Computed values

orthorhombic magnesium molybdenum arsenide Mg$_{3}$MoAs$_{4}$ (space group Pmn2$_{1}$, orthorhombic) | optB86b-vdW | electron band mass 0.96 m₀
trigonal HfSn$_{3}$S$_{4}$Se$_{4}$ (space group P3m1, trigonal) | LDA | electron band mass 0.54 m₀
orthorhombic magnesium cadmium mercury telluride MgCdHgTe$_{3}$ (space group Imm2, orthorhombic) | r2SCAN | electron band mass 0.10 m₀
Cd3NCl2I (space group Pm) | r2SCAN | electron band mass 0.21 m₀
monoclinic HfTiN$_{2}$Br$_{2}$ (space group P2/m, monoclinic) | MGGAC | electron band mass 1.29 m₀
orthorhombic Lu$_{2}$Sc$_{2}$S$_{3}$O$_{4}$ (space group Amm2, orthorhombic) | PBEsol | electron band mass 0.32 m₀
monoclinic Ba$_{2}$SiS$_{4}$ (barium thiosilicate) (space group P2$_{1}$/m, monoclinic) | r2SCAN+SOC | electron band mass 0.94 m₀
orthorhombic GaNbO$_{4}$ (gallium niobate) (space group Cmcm, orthorhombic) | rMGGAC | electron band mass 0.99 m₀
tetragonal Cs$_{2}$Na$_{2}$Mg$_{4}$SbAs$_{3}$ (space group I4mm, tetragonal) | r2SCAN | electron band mass 0.18 m₀
Ge2SSe3 (space group Cm) | rVV10 | electron band mass 0.46 m₀
rhombohedral CaMgAsI (space group R$\bar{3}$m, rhombohedral) | mBEEF | electron band mass 0.46 m₀
tetragonal Ba$_{2}$AlTaO$_{6}$ (barium aluminum tantalate) (space group P4/mmm, tetragonal) | TASK (remark: doubtful) | electron band mass 0.46 m₀